First-principles data

Task: estimate the r2SCAN result for the (31-1) surface of Be2Sn2As3P (C2).
Answer: E_surf 0.9 J/m^2

Task: estimate the r2SCAN result for MgCoAl2(010) surface (Cmcm, #63) (NM calculation).
Answer: E_surf 1.0 J/m^2

Task: estimate the r2SCAN result for SrRuO4(112) surface (I41/a, #88).
Answer: E_surf 0.6 J/m^2

Q: What does r2SCAN give for CaGeO3(001) surface (I41/a, #88) (remark: may be polar)?
A: The E_surf is 1.4 J/m^2.

Q: What does r2SCAN give for Pd5Ag2Bi(114) surface (I4/mmm, #139)?
A: The E_surf is 1.1 J/m^2.

Q: What does r2SCAN give for the (010) surface of SrAl2SiO3N2 (P212121)?
A: The E_surf is 1.4 J/m^2.

Q: What does r2SCAN give for Au7CdAl2(112) surface (I4/mmm, #139) (remark: perhaps lowered by a distortion)?
A: The E_surf is 0.8 J/m^2.

Q: What does r2SCAN give for Sc3HfTa2N6(310) surface (Cmcm, #63)?
A: The E_surf is 2.1 J/m^2.

Q: What does r2SCAN give for Nb4GaC2(0001) surface (P63/mmc, #194)?
A: The E_surf is 2.5 J/m^2.

Task: estimate the r2SCAN+D4 result for the (10-11) surface of Ga2S3 (R-3m) (remark: perhaps lowered by a distortion).
Answer: E_surf 0.3 J/m^2

Task: estimate the r2SCAN result for Ti3Nb13(211) surface (Amm2, #38).
Answer: E_surf 2.3 J/m^2

Task: estimate the r2SCAN result for Ca3Au4(10-10) surface (R-3, #148).
Answer: E_surf 0.8 J/m^2

Task: estimate the r2SCAN result for CuMg17Zn9O27(111) surface (Cm, #8).
Answer: E_surf 1.7 J/m^2

Task: estimate the PBEsol result for the (0001) face of geikielite (MgTiO3) (R-3, #148).
Answer: E_surf 1.1 J/m^2

Task: estimate the r2SCAN result for SrNiGe(100) surface (Pnma, #62) (NM calculation).
Answer: E_surf 0.9 J/m^2

Q: What does r2SCAN give for TaNb2Be9(11-26) surface (R-3m, #166)?
A: The E_surf is 2.9 J/m^2.

Q: What does r2SCAN give for HoNiSi2(131) surface (Cmcm, #63) (NM calculation)?
A: The E_surf is 1.5 J/m^2.

Q: What does r2SCAN give for CuAuSn(110) surface (F-43m, #216)?
A: The E_surf is 0.9 J/m^2.

Q: What does r2SCAN+rVV10 give for CsAgZrTe3(010) surface (Cmcm, #63)?
A: The E_surf is 0.4 J/m^2.

Task: estimate the r2SCAN+rVV10 result for the (001) surface of Sr4Hf3TiO12 (Im-3m).
Answer: E_surf 1.4 J/m^2

Q: What does r2SCAN+rVV10 give for KWN2(101) surface (I-42d, #122)?
A: The E_surf is 0.6 J/m^2.

Task: estimate the r2SCAN+rVV10 result for the (100) surface of Y5Al3C4 (P4/mbm).
Answer: E_surf 1.8 J/m^2

Task: estimate the r2SCAN result for MgV2O6(111) surface (C2/m, #12).
Answer: E_surf 0.6 J/m^2

Q: What does r2SCAN+rVV10 give for the (11-2) surface of Ba2SiTe4 (P21/m)?
A: The E_surf is 0.4 J/m^2.

Q: What does r2SCAN give for KCd11(CN2)12(33-1) surface (C2/m, #12)?
A: The E_surf is 0.4 J/m^2.

Q: What does r2SCAN give for Zr2PtAl3(20-25) surface (R-3m, #166)?
A: The E_surf is 2.0 J/m^2.

Task: estimate the r2SCAN result for Zr2BN(001) surface (I41/amd, #141).
Answer: E_surf 1.6 J/m^2

Q: What does r2SCAN give for PtCuSn2(11-20) surface (P-3m1, #164)?
A: The E_surf is 1.1 J/m^2.

Q: What does r2SCAN give for the (1-10) surface of Zn12HfGe5O24 (P1)?
A: The E_surf is 1.1 J/m^2.

Task: estimate the r2SCAN result for the (100) surface of LiTiIrAl (F-43m).
Answer: E_surf 1.9 J/m^2

Q: What does r2SCAN give for the (201) surface of V2Mo2C3 (C2/m)?
A: The E_surf is 2.3 J/m^2.

Q: What does PBEsol give for the (001) surface of LaPd2Ga (Pnma)?
A: The E_surf is 1.2 J/m^2.